Calculated properties

## Mn$_5$RhIr$_2$ in Cmmm, transition: Curie
PBE force theorem results
Curie–Weiss temperature from the magnetic force theorem: -1616 K

## L12 MnPd3 in Pm-3m, transition: Curie
PBE force theorem results
Curie–Weiss temperature from the magnetic force theorem: 273 K
energy width of the spin-wave dispersion within the force-theorem approach: 97 meV

## L12 triiron aluminide, transition: Curie
PBE force theorem results
Curie–Weiss temperature from the magnetic force theorem: 1755 K
energy width of the spin-wave dispersion within the force-theorem approach: 533 meV
coefficient D of the long-wavelength magnon dispersion ħω ≈ Dq² from the force theorem: 513 meV Å²

## cobalt in P6$_3$/mmc, transition: Curie
LDA force theorem results
Curie–Weiss temperature from the magnetic force theorem: 1420 K
energy width of the spin-wave dispersion within the force-theorem approach: 620 meV
coefficient D of the long-wavelength magnon dispersion ħω ≈ Dq² from the force theorem: 580 meV Å²
experiment: Co (hcp, P63/mmc): spin-wave stiffness 510 meV Å² (triple-axis neutron spectrometry); Co (β (fcc, A1), Fm-3m): Curie-Weiss temperature 1415 K (approximate value)

## MnCoSi in Ima2, transition: Curie
PBE force theorem results
Curie–Weiss temperature from the magnetic force theorem: 912 K
energy width of the spin-wave dispersion within the force-theorem approach: 553 meV
coefficient D of the long-wavelength magnon dispersion ħω ≈ Dq² from the force theorem: 285 meV Å²

## Sr2CrOsO6 in I4/m, transition: Curie
PBE force theorem results
Curie–Weiss temperature from the magnetic force theorem: -662 K